Simulation summary

Task: estimate the LDA result for anatase TiO2 with 1 Nd for Ti and 1 Ta for Ti in 8 formula units (lowest arrangement found, stress-free, space group P1, the ideal anatase cell's axes a ≤ b) (remark: the same calculation in PBEsol on the r2SCAN+rVV10 structure missed its lab check).
Answer: optical permittivity along a 6.18, optical permittivity along b 6.05 and optical permittivity along c 5.53

Q: What does transition-state theory on optB88-vdW//r2SCAN+rVV10 give for tetrakis(dimethylamido)titanium adsorbed on bare Mo(110) (1.12 nm² cell, gas at 10 Pa) (remark: not checked against measurements)?
A: The log10 of the equilibrium fractional coverage by the intact molecule, ignoring reactions (250 °C) is 0.0.

Q: What does HSE06 + a hydrogenic model with r2SCAN's band mass give for H(N) in InN (indium mononitride) (remark: an unsure finite-size correction; this method missed its lab check)?
A: The transition level above valence band (+2/+1) is 0.66 eV, the transition level below conduction band (+2/+1) is 0.02 eV, the transition level above valence band (+1/0) is 0.68 eV and the transition level below conduction band (+1/0) is 0.00 eV.

Task: estimate the HSE06 result for oxygen vacancy near the Al2O3/Al0.25Ga0.75N(0001) interface (1.1 Å into amorphous Al2O3 from interface 1, Ga face (0001) of Al0.25Ga0.75N against Al2O3, site bonded to 2 Al + 1 Ga) (remark: one site in one model).
Answer: net spin moment (charge state +1) 1 μB, shortest distance across the vacancy, Al-Al (charge state +1) 2.92 Å and largest Hirshfeld spin of one atom, on Ga (charge state +1) 0.44 μB